DFT results

| Crystal | Case | Theory | Remark | Result |
|---|---|---|---|---|
| amorphous Si3N4 with 4.3 NH2 and 4.3 NH per nm² | reaction N-H* + MoCl5 → N-MoCl4* + HCl at a full inhibitor layer of pinacolborane (bound by HBpin + H* → BC6H12O2* + H2; 1.7 per nm²), 1.16 nm² cell | r2SCAN+rVV10 | not checked against measurements; its edge-sharing tetrahedra may be unusually reactive; one patch of a glass that a learned potential made; the slab has a lower form | transition-state energy relative to the separated reactants 0.14 eV; surface reaction barrier starting from the adsorbed state 1.07 eV; increase in TS energy caused by the inhibitor, relative to the uninhibited surface, each at its best site 1.14 eV |
| O2 adsorbed on bare InP(110) | coverage 0.68 per nm², intact | r2SCAN+rVV10 | this method missed its lab check; a bond of the surface opens | adsorption energy E_ads (negative = exothermic) -1.15 eV |
| an extra Bi atom in amorphous SiO2 | mean over cells' lowest sites | DD-PBE0 on r2SCAN geometries | not checked against measurements; a learned potential made the glass | (3+/2+) triple donor level above the valence band 2.97 eV; (2+/1+) double donor level above the valence band 4.08 eV; (1+/0) donor level above the valence band 5.63 eV; (0/1−) acceptor level above the valence band 8.42 eV |
| gaseous Ta(OH)2 | name: dihydroxotantalum | binary-encounter-Bethe (BEB) theory on Hartree-Fock orbitals with an ωB97M-V threshold | not checked against measurements; Hartree-Fock's electronic state may differ from DFT's; a ground state's spin is unsure | electron-impact ionization rate constant (Maxwellian EEDF, Te = 2 eV) 8.9e-16 m³/s; electron-impact ionization rate constant (Maxwellian EEDF, Te = 3 eV) 4.5e-15 m³/s; electron-impact ionization rate constant (Maxwellian EEDF, Te = 5 eV) 2e-14 m³/s; electron-impact ionization rate constant (Maxwellian EEDF, Te = 10 eV) 7.7e-14 m³/s |
| 2H-WS2 (P63/mmc) with Ta on 4.17% of the W sites (7.7×10²⁰ cm⁻³) | bulk layered crystal, periodic array of neutral dopants, at the undoped r2SCAN+rVV10 lattice, no spin-orbit coupling | HSE06 on r2SCAN+rVV10 geometries | this method missed its lab check | optical effective mass m*_opt (undoped host, rigid bands, same hole concentration) 0.740 m_0; unscreened ħω_p (undoped host, rigid bands, same hole concentration) 1.19 eV |
| Al0.75Sc0.25N (wurtzite), Ga content 8.33% of cation sites | σ = 0, single SQS configuration, Al32Sc12Ga4N48 | r2SCAN+rVV10 | - | mean Bader charge on Al atoms 2.50 e; mean Bader charge on Ga atoms 1.64 e; mean Bader charge on Sc atoms 1.89 e; mean Bader charge on N atoms -2.27 e |
| amorphous MoO3 with 4.1 OH per nm² (a model of molybdenum's native oxide) | tricarbonyl(trimethylenemethane)ruthenium adsorbed on a full inhibitor layer of (dimethylamino)trimethylsilane (bound by SiMe3(NMe2) + H* → SiC3H9* + C2H7N; 2.7 per nm²), less one molecule per cell,, 1.46 nm² cell, gas at 10 Pa | transition-state theory on rev-vdW-DF2//r2SCAN+rVV10 | not checked against measurements; a structure isn't fully relaxed; one patch of a glass that a learned potential made; with estimated vibrations | log10 θeq of the intact molecule at 250 °C, neglecting reactions -7.3 |
| AlN(10-10) surface with each top-layer Al capped by one NH2 and each top-layer N by one H | band of the antisymmetric N-H stretch of weakly hydrogen-bonded NH2 bonded to Al (3 modes per cell) at the reacting site before the step N-H* + Hf(NEtMe)4 → N-Hf(NEtMe)3* + HNEtMe, cell area 0.9 nm² | PBEsol | not checked against measurements; rough, from few k-points | IR intensity per cell summed over both in-plane directions 72 km/mol |
| gas-phase dissociation BMe(NH2) → B(NH2) + CH3 | - | r2SCAN-D4//ωB97X-D3(BJ) | not checked against measurements | bond dissociation energy (BDE) at 0 K 3.14 eV |
| clean W(100) | one impact of a neutral 25 eV He atom, incident along the normal, on a line that passes 0.35 Å from W 1.5 Å below the top and 1.87 Å from W 3.1 Å below the top, slab at 0 K, depths below the host's highest atom, negative above it | r2SCAN molecular dynamics | one trajectory, not a mean | projectile nearest-neighbour distance after 11.1 fs 1.03 angstrom; projectile nearest-neighbour distance after 13.3 fs 1.44 angstrom; projectile nearest-neighbour distance after 18.5 fs 1.46 angstrom; projectile nearest-neighbour distance after 22.6 fs 2.48 angstrom; projectile nearest-neighbour distance after 26.5 fs 3.03 angstrom; projectile nearest-neighbour distance after 30.5 fs 3.96 angstrom |
| one hafnium atom incorporated on the niobium sublattice of NbSi2 at 3.3 Å below the silicon-terminated (10-12) face | - | BEEF-vdW on rescaled rev-vdW-DF2 geometries | the same calculation in rev-vdW-DF2 missed its lab check on pure metals | substitution energy of Hf for Nb relative to bulk Hf and bulk Nb 0.22 eV; E_seg (vs. equivalent site 4.1 Å deep, negative when this site is preferred) -0.09 eV |
| HF-induced Si–Si bond scission in the silicon model cluster Si(SiH3)2(OH)–SiH3 in the aqueous phase | associative pathway, 4 additional explicit waters, etchant concentration 1 mol/L | ωB97M-V/SMD//B3LYP-D4 | this method missed its lab check | electronic energy of the reactant complex relative to the isolated reactants -36.1 kJ/mol; electronic energy of the Si–F bond-forming first transition state with respect to the separated reactants 1.1 kJ/mol; Eel(INT1, adduct) − Eel(separated reactants) -7.7 kJ/mol; second-transition-state electronic energy ΔE measured from the isolated reactants (Si–Si bond scission) 23.6 kJ/mol; INT2 electronic energy relative to infinitely separated reactants (bond broken, new substituent on the central atom) 27.4 kJ/mol; electronic energy of TS3 (H transfer) relative to the separated reactants 36.3 kJ/mol |
| gaseous CFClBr | name: bromochlorofluoromethyl radical | PBE0-D3(BJ)//ωB97X-D3(BJ) | - | adiabatic ionisation energy 8.12 eV |
| Ru(tmm)(CO)3 adsorbed on Ru(0001) | tmm: trimethylenemethane | detailed balance with unit sticking on r2SCAN+rVV10//rev-vdW-DF2 | the same calculation in rev-vdW-DF2 missed its lab check on binding energies; some starts fell apart, so it may be short-lived | log10 k_des(200 °C) in s⁻¹ -24.7; log10 k_des(300 °C) in s⁻¹ -17.2; log10 k_des(400 °C) in s⁻¹ -12.0 |
| gaseous NBr2⁻ | triplet, in loosely held pieces, anion of: nitrogen dibromide | ωB97X-D3(BJ) | - | harmonic vibrational frequency of mode 1 of 4 (ascending order) 94 cm⁻¹; harmonic vibrational frequency of mode 2 of 4 (ascending order) 98 cm⁻¹; harmonic vibrational frequency of mode 3 of 4 (ascending order) 101 cm⁻¹; harmonic vibrational frequency of mode 4 of 4 (ascending order) 715 cm⁻¹ |
| TiO2 (anatase, 8 f.u.) with Ti partially replaced by 2 In and 1 Mo | minimum-energy configuration among those examined, symmetry P1, at zero applied stress | DD-PBE0 on r2SCAN+rVV10 geometries | not checked against measurements | calculated energy band gap 3.79 eV |
| clean W(110) vs. a-Si3N4, σ(NH2) = 4.3 nm⁻², σ(NH) = 4.3 nm⁻² | initial uptake of Mo(C6H6)2 after the inhibitor acetylacetone (enol) (100 Pa; a layer with a one-molecule gap in each cell wherever it stays), precursor supplied at 10 Pa | transition-state theory on optB88-vdW//r2SCAN+rVV10 (no better than guessing on published processes) | r2SCAN+rVV10 missed its lab check on sticking probabilities; first steps on ideal surfaces, not a film's selectivity; one patch of a glass that a learned potential made; the slab has a lower form; this approach missed its lab check on selectivity; uptake on Si3N4 may be too low; uptake on W(110) may be too high | base-10 logarithm of the uptake rate on W(110) relative to Si3N4 at 150 °C 8.9; base-10 logarithm of the uptake rate on W(110) relative to Si3N4 at 250 °C 8.0; base-10 logarithm of the uptake rate on W(110) relative to Si3N4 at 350 °C 7.4 |
| AlN (wurtzite), Ga content 8.33% and La content 8.33% of cation sites | fully relaxed, single Al40Ga4La4N48 SQS, single domain | LDA | the same calculation in r2SCAN+rVV10 missed its lab check | piezoelectric coefficient d33 7.2 pm/V; piezoelectric coefficient d31 -3.1 pm/V; piezoelectric coefficient d15 -6.2 pm/V; thin-film piezoelectric coefficient d33,f along c, substrate-clamped 5.10 pm/V |
| indium gallium oxide (amorphous, 1 In per 2 Ga) | In atom (with a share of the trapped electrons; neighbours O at 2.11, 2.17, 2.19, 2.24 and 2.27 Å; nearest metal In at 2.75 Å; 6.0 Å from the defect) at an O vacancy holding one H (charge -1; as H on metal; the missing O was bonded to 4 Ga; nearest metals Ga at 1.7 Å, Ga at 2.0 Å, Ga at 2.2 Å, Ga at 2.2 Å and Ga at 3.3 Å) | LAK ΔSCF on r2SCAN geometries | not checked against measurements; a learned potential made the glass; it may ionize in a larger cell; metals trap two of the electrons, and in HSE06 such forms are almost never as stable as charge +1; without the cell's charged background, about 0.2 eV higher per unit of positive charge | indium 3d core-level binding energy minus its mean value in the film without defects -1.05 eV |
| gaseous MnBr(CO)2 | name: bromodicarbonylmanganese | binary-encounter-Bethe (BEB) theory on Hartree-Fock orbitals with an ωB97M-V threshold | not checked against measurements; Hartree-Fock's electronic state may differ from DFT's | electron-impact ionization rate constant (Maxwellian EEDF, Te = 2 eV) 5.2e-16 m³/s; electron-impact ionization rate constant (Maxwellian EEDF, Te = 3 eV) 3.3e-15 m³/s; electron-impact ionization rate constant (Maxwellian EEDF, Te = 5 eV) 1.8e-14 m³/s; electron-impact ionization rate constant (Maxwellian EEDF, Te = 10 eV) 8.5e-14 m³/s |
| gas-phase reaction SiH3N(C(CH3)(NCH3))(CH3) → HMe-amd + SiH2 | HMe-amd: N,N'-dimethylacetamidine | transition-state theory on PBE0-D3(BJ) with Lindemann falloff | the same calculation in ωB97M-V missed its lab check on main-group rates; the saddle lies below the separated products | log10 of the upper limit to the rate constant in s⁻¹ at 300 °C in 100 Pa of N2 -7.4 |
| the gas-phase reaction Nb(NtBu)(OH)3 → Nb(NtBu)(OH)2 + OH | - | ωB97M(2)//PBE0-D3(BJ) | not checked against measurements | BDE at 298 K 493.0 kJ/mol |
| indium zinc oxide (amorphous, 1 In per 3 Zn) | In atom (bonded to 4 O and 1 H; to 5 O without the defect; 2.09 Å from the defect) at interstitial H (charge -1; as H on metal; nearest metals In at 2.0 Å, In at 2.1 Å, Zn at 2.4 Å, Zn at 2.6 Å and Zn at 2.7 Å) | r2SCAN | not checked against measurements; a learned potential made the glass; usually not the lowest form at this charge; without the cell's charged background, about 0.2 eV higher per unit of positive charge; with the core hole its sign may differ | initial-state In 1s core-level binding energy shift relative to the In average in the defect-free film 0.28 eV; initial-state contribution to the In 1s binding energy shift, referenced to the same atom with no defect present -0.01 eV |
| copper cluster (n = 4) on a bare ZrN(100) substrate | adsorption only, no surface reaction | RPBE | the same calculation in r2SCAN+rVV10 missed its lab check; the program warned about an electronic state; the flat form isn't level | energy of the heaped or upright form less the flat-lying form 0.51 eV |